Crystal & Space group & System & Method & Density of states within about 0.4 eV of the Fermi energy [states/eV per atom] & Energy relative to the unstrained structure [meV per atom] & Mean in-plane stress σ∥ (positive = tensile) [GPa] \\
\hline
rhombohedral Ge3Ga2Te6 & R3m & +2% equibiaxial strain in (0001), other strain components zero & vdW-DF-cx & 0.331 & 7.896 & 2.124 \\